{"formula": "bare Ru(0001)", "case": "surface Ru atom (bonded to 9 Ru, and to C and O of the adsorbate; 0.1 Å above the adsorbate-free surface's top heavy atom) beside intact adsorbed acetone, coverage 0.99 per nm²", "xc": "r²SCAN on r²SCAN+rVV10 geometries", "Bader charge of Ru (ground state) [e]": 0.15, "Bader charge of Ru (with the core hole, counting its charge) [e]": -0.16}
{"formula": "bare, unpassivated (110) RuAl", "case": "surface Ru atom (bonded to 6 Al and 4 Ru, and to Cl of the adsorbate; 0.2 Å above the adsorbate-free surface's top heavy atom; one of 4 alike) beside intact adsorbed MoCl5, coverage 1.00 × 10¹⁴ cm⁻²", "xc": "r²SCAN on r²SCAN+rVV10 geometries", "remark": "at best metastable, as a reacted form is lower", "Bader charge of Ru (ground state) [e]": -1.39, "Bader charge of Ru (with the core hole, counting its charge) [e]": -1.28, "local spin moment of Ru (ground state) [μB]": 0.17, "local spin moment of Ru (with the core hole) [μB]": 0.01}
{"formula": "single Ru atom on free-standing monolayer 1H-WSe₂ with a V_WSe3 vacancy complex (one W and three neighbouring Se, cut from the upper face)", "case": "as adsorbed, incident from above", "xc": "r²SCAN+rVV10", "Bader charge of Ru [e]": 0.01, "Hirshfeld moment of Ru [μB]": 0.40, "net spin moment [μB]": 2, "shortest Ru-Se distance [Å]": 2.41, "shortest Ru-W distance [Å]": 2.84}
{"formula": "Ru on Ta's site in amorphous TaC", "case": "mean over sites", "xc": "r²SCAN", "remark": "a learned potential made the glass", "Bader charge of Ru [e]": 0.11, "Bader volume of Ru [Å³]": 16.1, "magnetic moment of Ru [μB]": 0.0, "distance from Ru to its nearest atom [Å]": 2.09}
{"formula": "single Ru atom on defective monolayer h-BN (free-standing, 4-atom vacancy: one N and its three first neighbours)", "case": "where the atom settles on the sheet", "xc": "r²SCAN+rVV10", "Bader charge of Ru [e]": 1.43, "Hirshfeld moment of Ru [μB]": 2.72, "net spin moment [μB]": 2, "shortest Ru-N distance [Å]": 1.93}
{"formula": "amorphous Si₃N₄ (NH₂: 4.3 nm⁻², NH: 4.3 nm⁻²)", "case": "Ru atom (bonded to 4 O, and to N of the surface) of intact adsorbed RuO4, coverage 0.86 × 10¹⁴ cm⁻²", "xc": "r²SCAN on r²SCAN+rVV10 geometries", "remark": "one small patch, and a learned potential made the glass; the surface is metastable, as it has a lower form; a bond of the surface opens", "Bader charge of Ru (ground state) [e]": 1.84, "local spin moment of Ru (ground state) [μB]": 0.14}
{"formula": "added Ru atom in borophosphosilicate glass, 3 B + 2 P per 14 Si", "case": "charge -1 e, most stable site in each amorphous cell, cell-averaged", "xc": "r²SCAN", "remark": "the glass is a bond-switching model", "Bader charge of Ru [e]": 0.66, "net spin moment [μB]": 2}
{"formula": "cubic CZr", "sg": "Fm-3m", "case": "vacancy-mediated migration of Ru, substitutional on the C site, paired with V_C", "xc": "r²SCAN", "Bader charge of Ru (at the transition state) [e]": -1.01, "magnetic moment of Ru (at the transition state) [μB]": 0.0, "relaxation volume (at the transition state) [Å³]": 21.5, "shortest Ru-C distance (at the transition state) [Å]": 1.99, "shortest Ru-Zr distance (at the transition state) [Å]": 2.47}